## the gas-phase ion-pair formation e⁻ + AlH2(CF3) → AlH2⁺ + CF3⁻ + e⁻
r2SCAN-D4//ωB97X-D3(BJ) results
remark: not checked against measurements
reaction threshold energy from thermochemistry at 0 K: 8.87 eV

## MeSO3H adsorbed on β-Si3N4(0001) with 6.0 F and 6.0 NH per nm², adsorbed as the whole molecule, 0.67 per square nanometre
HSE06-D3//r2SCAN+rVV10 results
remark: not checked against measurements
ΔE$_{ads}$ (negative means binding): -0.76 eV

## Mg-doped rutile TiO$_2$ with 1 Mg replacing Ti and 2 interstitial H per 8 formula units, lowest-energy arrangement identified, zero stress, space group Cm (No. 8), axes of the ideal rutile cell with a ≤ b
LDA results
remark: the same calculation in PBEsol on the r2SCAN+rVV10 structure missed its lab check
ε$_∞$ along a: 6.19
ε$_∞$ along b: 6.24
c-axis electronic dielectric constant: 7.19

## the gas-phase dissociation SnClBr2 → SnBr2 + Cl
r2SCAN-D4//ωB97X-D3(BJ) results
remark: not checked against measurements
bond cleavage energy at 0 K: 2.11 eV

## densified amorphous SiO2, one triplet O2 molecule, at one cell's lowest site, centred 2.47 Å from the nearest atom of the undisturbed glass, closest contact O to O 2.65 Å, at rest
r2SCAN+rVV10 results
remark: the glass is a bond-switching model; the search can miss sites where the gas takes an electron or reacts
q$_{Bader}$(molecule): -0.04 e
molecular spin moment ratio μ$_{mol}$/μ$_{free}$: 0.98
guest molecule bond length: 1.224 Å
greatest distance moved by any atom of the glass: 0.19 Å
E$_{strain}$ (glass): 0.08 eV

## [FeF$_4$]2- (solvent: water), distorted tetrahedral, quintet
ωB97M-V/SMD//B3LYP-D4 with no outer waters results
Fe–F Wiberg BO: 0.25

## gaseous SH(NEtMe)⁻, doublet, in loosely held pieces, anion of: (ethylmethylamido)hydridosulfur
ωB97X-D3(BJ) results
vibrational zero-point energy: 3.092 eV

## free-standing (011) slab of polar orthorhombic (Pca21) HfO$_2$ with 10 cation layers, polar axis [001], no adsorbates
r2SCAN+rVV10 results
remark: not checked against measurements
E(parent bulk) − E(monoclinic P21/c bulk): 44.8 meV per cation

## Ga$_2$O$_3$ with an amorphous structure, Ga atom (bonded to 4 O; 3.77 Å from the defect) at an O vacancy holding one H (charge -1; as H on metal; the missing O was bonded to 3 Ga; nearest metals Ga at 1.3 Å, Ga at 1.8 Å, Ga at 2.5 Å, Ga at 3.0 Å and Ga at 3.1 Å)
r²SCAN results
remark: not checked against measurements; a learned potential made the glass; metals trap two of the electrons, and in HSE06 such forms are almost never as stable as charge +1; without the cell's charged background, about 0.2 eV higher per unit of positive charge; with the core hole its sign may differ
Ga 1s binding energy shift without final-state effects, relative to the Ga average in the defect-free film: 0.53 eV
Ga 1s binding energy shift in the initial-state approximation, relative to the same atom without the defect: -0.14 eV

## the gas-phase reaction Ge(vinyl)4 → Ge(vinyl)3 + vinyl
a collision-limit estimate on CCSD(T)//PBE0-D3(BJ) results
remark: not checked against measurements
log₁₀ of the upper-bound high-pressure-limit rate coefficient in s⁻¹ at 200 °C: -20.3
log₁₀ of the upper-bound high-pressure-limit rate coefficient in s⁻¹ at 300 °C: -13.4
log₁₀ of the upper-bound high-pressure-limit rate coefficient in s⁻¹ at 400 °C: -8.5

## amorphous In-Ga-Zn oxide (In:Ga:Zn = 1:1:2), O atom (of a hydroxyl; neighbours Ga at 1.89 Å (which has 4 O), Zn at 2.16 Å (3 O), In at 2.50 Å (6 O); H at 0.966 Å; 0.97 Å from the defect) at interstitial H (charge -1; as a hydroxyl; nearest metals Ga at 2.5 Å, Zn at 2.8 Å, In at 2.9 Å, Ga at 3.0 Å and Zn at 3.3 Å)
HSE06 on r2SCAN geometries results
remark: such values missed their lab check; a learned potential made the glass; metals trap two of the electrons, and in HSE06 such forms are almost never as stable as charge +1; includes a lasting rearrangement of the glass
C_Q(¹⁷O): -6.64 MHz
EFG tensor asymmetry: 0.83

## triclinic ordered GeSe$_{0.75}$S$_{0.25}$ [P$\bar{1}$, no. 2], carbon atom occupying a germanium lattice site (C$_{Ge}$), alloy with ordered site occupancy, 2i crystallographic site with 3 adjacent selenium atoms, 2.55 Å away on average
HSE06 results
remark: a charge may not be stable
transition level ε(2+/+) measured from the VBM: 0.16 eV
transition level ε(2+/+) measured down from the CBM: 1.32 eV

## reaction W(C6H6)2(g) + 5 SiH2Cl2(g) → WSi2(s) + 3 SiCl2(g) + 6 C2H2(g) + 3 H2(g) + 4 HCl(g)
ωB97M(2) with measured sublimation enthalpies and rev-vdW-DF2's formation energy of the solid results
remark: the same calculation in ωB97M-V missed its lab check
ΔH(298 K) of reaction: 17.56 eV

## bare tetragonal W2N(001), of the β-Mo2N type, aniline adsorbed, 1.46 nm² of surface per supercell
optB88-vdW//r2SCAN+rVV10 results
remark: not checked against measurements; its electronic state is in doubt; the slab has a lower form
molecular E$_{ads}$, negative for exothermic adsorption: -2.98 eV

## gas-phase ion-pair formation e⁻ + Ga(allyl)Me2 → Ga(allyl)Me⁺ + CH3⁻ + e⁻
PBE0-D3(BJ)//ωB97X-D3(BJ) results
remark: not checked against measurements
reaction threshold energy from thermochemistry at 0 K: 9.08 eV

## In$_2$O$_3$ with an amorphous structure, O atom (bonded to 4 In; 3.45 Å from the defect) at an O vacancy (charge 0; the missing O was bonded to 3 In; nearest metals In at 1.8 Å, In at 1.8 Å, In at 2.5 Å, In at 3.4 Å and In at 3.7 Å)
LAK on r2SCAN geometries results
remark: such values missed their lab check; a learned potential made the glass; the sign means little, as η is near 1
C_Q(¹⁷O): -2.21 MHz

## NiCp2 adsorbed on hydroxylated anatase TiO2(001), with 4.7 terminal OH per nm², adsorbed as the whole molecule, 0.78 per square nanometre
HSE06-D3//r2SCAN+rVV10 results
remark: not checked against measurements; the gap nearly closes, so it's sensitive to the cell and method; the real surface's reconstruction is left out
ΔE$_{ads}$ (negative means binding): -0.73 eV

## aqueous conversion of [Cu(CH4N2O)(H2O)2]⁺ (distorted T-shaped, singlet, ligand bound by 1 carbonyl O) to [Cu(CH4N2O)(H2O)]⁺ (linear, singlet, ligand bound by 1 carbonyl O), balanced by liquid water; ligand, in any protonation state: urea
r2SCAN-D4/SMD//B3LYP-D4 with no outer waters results
remark: not checked against measurements
standard Gibbs free energy change at 25 °C: -1.8 kJ/mol

## dissociation of an isolated SiHClI molecule into SiClI and H⁻ upon capture of a free electron
ωB97M-V//ωB97X-D3(BJ) results
remark: not checked against measurements
reaction threshold energy from thermochemistry at 0 K: 1.17 eV

## gaseous Sn(O)H, name: hydridooxotin
ωB97X-D3(BJ) results
harmonic wavenumber of normal mode 1 of 3 in order of increasing frequency: 388 cm^-1
harmonic wavenumber of normal mode 2 of 3 in order of increasing frequency: 582 cm^-1
harmonic wavenumber of normal mode 3 of 3 in order of increasing frequency: 1736 cm^-1

## Ti at the Σ13 (431)[-111] symmetric tilt grain boundary in bcc Mo, substituting for Mo 2.9 Å from the boundary plane, one solute atom per 1.01 nm²
r²SCAN results
remark: this method missed its lab check
energy change on moving the solute from a substitutional site in bulk Mo to the segregation site: 0.13 eV

## tetragonal P42/nmc HfO$_2$ co-doped with Al on 12.5% of cation sites and F on 6.25% of anion sites, unstressed, disorder represented by a single Hf$_{28}$Al$_4$O$_{60}$F$_4$ quasirandom cell
LDA results
remark: not checked against measurements; the tetragonal cell is distorted, and is tetragonal only on average; the cell is held, and may deform if free
orientationally averaged ε$_∞$: 4.84

## tetragonal BaNiSn$_3$ [I4mm, no. 107], after r2SCAN structural relaxation
r2SCAN + spin-orbit coupling results
v$_F$ (Fermi-surface average): 6.86 ×10⁵ m/s

## clean Ru(0001) surface, HfI4 adsorbed on a full inhibitor layer of butanal (bound by butanal → C4H7O* + ½ H2; 3.8 per nm²), 1.57 nm² of surface per supercell
transition-state theory on optB88-vdW//r2SCAN+rVV10 results
remark: not checked against measurements; it binds more strongly between the inhibitors; with estimated vibrations
Arrhenius activation energy of molecular desorption at 250 °C: 0.63 eV
log10 of the first-order rate constant for molecular desorption in s⁻¹ at 150 °C: 10.2
log10 of the first-order rate constant for molecular desorption in s⁻¹ at 250 °C: 11.7
log10 of the first-order rate constant for molecular desorption in s⁻¹ at 350 °C: 12.6